| Compound | Space group | System | Functional | Result |
|---|---|---|---|---|
| Ta2MoN3 | P-6m2 | (11-20) facet, 5.8 Å slab | PBEsol | mean density of states in a window of roughly ±0.2 eV centred on EF 0.605 states/eV per atom |
| Sc3RhCo2Ge3 | Amm2 | (010) facet, 22.1 Å slab | r2SCAN+rVV10 | mean density of states in a window of roughly ±0.2 eV centred on EF 0.590 states/eV per atom |
| HfGaAl | P4/nmm | (001) surface, 20.9 Å film | r2SCAN+D3(BJ)-ATM | mean density of states in a window of roughly ±0.2 eV centred on EF 0.432 states/eV per atom |
| Ti2Nb5Mo | I4/mmm | (100) facet, 11.4 Å slab | PBEsol | mean density of states in a window of roughly ±0.2 eV centred on EF 1.532 states/eV per atom |
| CrNi5 | P4/mmm | - | PBEsol | mean density of states in a window of roughly ±0.2 eV centred on EF 1.506 states/eV per atom; spin polarization near EF -47.44 %; Hill-averaged shear modulus GH 110.2 GPa; Hill Young's modulus EH 286.8 GPa; C11 431.4 GPa; C12 97.46 GPa |
| YGaI | P-3m1 | sheet, 2 layers | LDA | mean density of states in a window of roughly ±0.2 eV centred on EF 0.250 states/eV per atom |
| Ti6Al2C | Fm-3m | (111) facet, 18.9 Å slab | PBEsol | mean density of states in a window of roughly ±0.2 eV centred on EF 1.351 states/eV per atom; spin polarization near EF -1.24 %; highest spin moment of any atom 0.318 Bohr magnetons |
| CoNi2Al2 | - | (001)-oriented film, around 7 Å in thickness, indices relative to the ordered structure's axes, outermost Ni exchanged for Pt | r2SCAN | mean density of states in a window of roughly ±0.2 eV centred on EF 0.346 states/eV per atom |